{"formula": "SiCl(CH₃)₂* dissociation into SiClCH₃* and CH₃* on Ir(111)", "xc": "harmonic transition-state theory on rev-vdW-DF2", "remark": "this method missed its lab check on barriers", "log10 k_fwd (s⁻¹) at 200 °C": 7.1, "log10 k_fwd (s⁻¹) at 300 °C": 8.0, "log10 k_fwd (s⁻¹) at 400 °C": 8.6, "log10 k_b (s⁻¹ per site, unit coverages) at 300 °C": 4.5}
{"formula": "reaction Ru(dmbd)(CO)2* → Ru(dmbd)(CO)* + CO* on Ru(0001)", "case": "dmbd: 2,3-dimethylbutadiene", "xc": "harmonic transition-state theory on optB88-vdW//rev-vdW-DF2", "remark": "the same calculation in rev-vdW-DF2 missed its lab check on barriers", "log10 k_fwd (s⁻¹) at 200 °C": 10.9, "log10 k_fwd (s⁻¹) at 300 °C": 11.4, "log10 k_fwd (s⁻¹) at 400 °C": 11.9, "log10 k_b (s⁻¹ per site, unit coverages) at 300 °C": 8.5}
{"formula": "elementary step *Al(N(CH3)3) → *Al + *N(CH3)3 over Rh(111)", "xc": "harmonic transition-state theory on r²SCAN+rVV10//rev-vdW-DF2", "remark": "the same calculation in rev-vdW-DF2 missed its lab check on barriers; the slab's lower magnetic state isn't used", "log10 k_fwd (s⁻¹) at 200 °C": 0.7, "log10 k_fwd (s⁻¹) at 300 °C": 2.9, "log10 k_fwd (s⁻¹) at 400 °C": 4.4, "log10 k_b (s⁻¹ per site, unit coverages) at 300 °C": 5.6}
{"formula": "CH2CHCH(ads) → CHCHCH(ads) + H(ads) on the Mo(110) surface", "xc": "harmonic transition-state theory on r²SCAN+rVV10//rev-vdW-DF2", "remark": "the same calculation in rev-vdW-DF2 missed its lab check on barriers", "log10 k_fwd (s⁻¹) at 200 °C": 10.2, "log10 k_fwd (s⁻¹) at 300 °C": 10.7, "log10 k_fwd (s⁻¹) at 400 °C": 11.1, "log10 k_b (s⁻¹ per site, unit coverages) at 300 °C": 4.8}
{"formula": "the reaction HCO* → CO* + H* on Mo/N-terminated β-Mo2N(001)", "xc": "harmonic transition-state theory on rev-vdW-DF2", "remark": "this method missed its lab check on barriers", "log10 k_fwd (s⁻¹) at 200 °C": 10.5, "log10 k_fwd (s⁻¹) at 300 °C": 11.0, "log10 k_fwd (s⁻¹) at 400 °C": 11.3, "log10 k_b (s⁻¹ per site, unit coverages) at 300 °C": 7.7}
{"formula": "elementary step P2_ads → 2 P_ads at the Si-terminated CoSi2(111) surface", "xc": "harmonic transition-state theory on optB88-vdW//rev-vdW-DF2", "remark": "the same calculation in rev-vdW-DF2 missed its lab check on barriers; the saddle has no imaginary mode on a rigid slab", "log10 k_fwd (s⁻¹) at 200 °C": 9.3, "log10 k_fwd (s⁻¹) at 300 °C": 9.9, "log10 k_fwd (s⁻¹) at 400 °C": 10.3, "log10 k_b (s⁻¹ per site, unit coverages) at 300 °C": 11.8}
{"formula": "Langmuir–Hinshelwood step H2* + I* → HI* + H* on Al-terminated Al3Ta(110)", "xc": "harmonic transition-state theory on optB88-vdW//rev-vdW-DF2", "remark": "the same calculation in rev-vdW-DF2 missed its lab check on barriers", "log10 of the forward reaction rate per site in s⁻¹ at unit coverages and 200 °C": -6.3, "log10 of the forward reaction rate per site in s⁻¹ at unit coverages and 300 °C": -3.4, "log10 of the forward reaction rate per site in s⁻¹ at unit coverages and 400 °C": -1.4, "log10 k_b (s⁻¹ per site, unit coverages) at 300 °C": 12.6}
{"formula": "reaction AlH2(Cp)* → AlH2* + (Cp)* on Al-terminated Al3Ti(110)", "xc": "harmonic transition-state theory on RPBE//rev-vdW-DF2", "remark": "the saddle is mainly another motion than the bond's breaking", "log10 k_fwd (s⁻¹) at 200 °C": 5.1, "log10 k_fwd (s⁻¹) at 300 °C": 6.6, "log10 k_fwd (s⁻¹) at 400 °C": 7.6, "log10 k_b (s⁻¹ per site, unit coverages) at 300 °C": 9.4, "log10 of the reactive sticking coefficient at 300 °C": -0.5}
{"formula": "reaction Ti(CH3CH(CH3)O)4* + H* → Ti(CH3CH(CH3)O)3* + CH3CH(CH3)OH* on N/Ti-terminated TiN(100)", "xc": "harmonic transition-state theory on optB88-vdW//rev-vdW-DF2", "remark": "the same calculation in rev-vdW-DF2 missed its lab check on barriers; the saddle is only one stage's, and another may be higher; DFT didn't follow the whole path", "log10 of the forward reaction rate per site in s⁻¹ at unit coverages and 200 °C": -6.4, "log10 of the forward reaction rate per site in s⁻¹ at unit coverages and 300 °C": -2.8, "log10 of the forward reaction rate per site in s⁻¹ at unit coverages and 400 °C": -0.2, "log10 k_b (s⁻¹ per site, unit coverages) at 300 °C": 10.6}
{"formula": "the reaction CH2C* → CHC* + H* on Si-terminated hexagonal MoSi2(10-11)", "xc": "harmonic transition-state theory on r²SCAN+rVV10//rev-vdW-DF2", "remark": "the same calculation in rev-vdW-DF2 missed its lab check on barriers", "log10 k_fwd (s⁻¹) at 200 °C": -0.2, "log10 k_fwd (s⁻¹) at 300 °C": 2.1, "log10 k_fwd (s⁻¹) at 400 °C": 3.7, "log10 k_b (s⁻¹ per site, unit coverages) at 300 °C": -0.2}
{"formula": "reaction Si(CH3)3(N(C(CH3)(NCH3))(CH3))* → Me-amd* + Si(CH3)3* on Cu(111)", "case": "Me-amd: N,N'-dimethylacetamidinate", "xc": "harmonic transition-state theory on optB88-vdW//rev-vdW-DF2", "remark": "the same calculation in rev-vdW-DF2 missed its lab check on barriers", "log10 k_fwd (s⁻¹) at 200 °C": -2.5, "log10 k_fwd (s⁻¹) at 300 °C": 0.0, "log10 k_fwd (s⁻¹) at 400 °C": 1.7, "log10 k_b (s⁻¹ per site, unit coverages) at 300 °C": -0.4, "log10 of the reactive sticking coefficient at 300 °C": -9.7}
{"formula": "the reaction Al(CH3CH(CH2)CH3)3Cl* → Al(CH3CH(CH2)CH3)2Cl* + CH3CH(CH2)CH3* on Al-terminated θ-CuAl2(001)", "xc": "harmonic transition-state theory on rev-vdW-DF2", "remark": "this method missed its lab check on barriers; only an estimate, as no saddle converged", "log10 k_fwd (s⁻¹) at 200 °C": 9.4, "log10 k_fwd (s⁻¹) at 300 °C": 10.1, "log10 k_fwd (s⁻¹) at 400 °C": 10.7, "log10 k_b (s⁻¹ per site, unit coverages) at 300 °C": 5.6}